Simulation summary

r²SCAN+rVV10 run on Rb2Co3Ni6In6Sn5 in R3m (remark: the magnetic order is undecided) finished: net spin moment = 0.23 μB per atom
r²SCAN+U run on La23GdCu7AuO48 in Cm (remark: the magnetic order is undecided) finished: net spin moment = 0.09 μB per atom
r²SCAN run on ordered Na0.125Li1.875O in F-43m finished: net spin moment = 0.00 μB per atom
r²SCAN+U run on FeAsO4 in I-4 finished: net spin moment = 0.00 μB per atom
r²SCAN run on pyrochlore Er2Sn2O7 (remark: 4f moments left out) finished: net spin moment = 0.00 μB per atom
r²SCAN run on YBiSc2(BO3)4 in P-1 finished: net spin moment = 0.00 μB per atom
r²SCAN run on Th5Be4Ga2Ge2Si3 in Cmcm finished: net spin moment = 0.00 μB per atom
r²SCAN+rVV10 run on BaLa3SbTe3 in P6_3mc (remark: the magnetic order is undecided) finished: net spin moment = 0.04 μB per atom
r²SCAN run on Cu4As7TeO24 in C2 (remark: the magnetic order is undecided) finished: net spin moment = 0.08 μB per atom
r²SCAN run on Bi2Ti2O7 in Ima2 finished: net spin moment = 0.00 μB per atom
r²SCAN run on Ba3Ag(PF6)8 in F222 (remark: the magnetic order is undecided) finished: net spin moment = 0.02 μB per atom
r²SCAN+rVV10 run on BiGe4Te5 in Immm finished: net spin moment = 0.00 μB per atom
r²SCAN+rVV10 run on Cs2Sb3As3Te in P2_1/c finished: net spin moment = 0.00 μB per atom
r²SCAN run on SrGe in P2_12_12_1 finished: net spin moment = 0.00 μB per atom
r²SCAN run on NaBa3Ge4 in Pmmn finished: net spin moment = 0.00 μB per atom
r²SCAN run on Pb3ZnTi4O12 in R3 finished: net spin moment = 0.00 μB per atom
r²SCAN+U+rVV10 run on KVO3 in Pbcm finished: net spin moment = 0.00 μB per atom
r²SCAN run on Mn2Fe6GeAs7 in Pm finished: net spin moment = 0.00 μB per atom
r²SCAN run on Sc3NiPt2 in P-3m1 finished: net spin moment = 0.00 μB per atom
rev-vdW-DF2 run on Hf2TeI2 in R3m finished: net spin moment = 0.00 μB per atom
r²SCANh run on LuMgAlSe4 in Imma finished: net spin moment = 0.00 μB per atom
r²SCAN run on Sc3Hf4N8 in C2/m finished: net spin moment = 0.00 μB per atom
r²SCAN run on KBa2Sr2Ca2H5S4 in Ccce finished: net spin moment = 0.00 μB per atom
r²SCAN+rVV10 run on Rb2MgHfS4 in P2/c finished: net spin moment = 0.00 μB per atom